Computed values

LDA gives trichromium silicide (Cr$_{3}$Si) in Pm$\bar{3}$n, no. 223 an electronic density of states near the Fermi level (within about 0.2 eV) of 0.695 states/eV per atom. LAK predicts that HfTiNbN$_{3}$ in I4mm, no. 107 (at 3 GPa) has an electronic density of states near the Fermi level (within about 0.2 eV) of 0.308 states/eV per atom. r2SCAN-L predicts that Cd$_{2}$AuZn$_{3}$ in R$\bar{3}$m, no. 166 has an electronic density of states near the Fermi level (within about 0.2 eV) of 0.258 states/eV per atom. r2SCAN predicts that HfIn$_{5}$ in Cmmm, no. 65 has an electronic density of states near the Fermi level (within about 0.2 eV) of 0.490 states/eV per atom.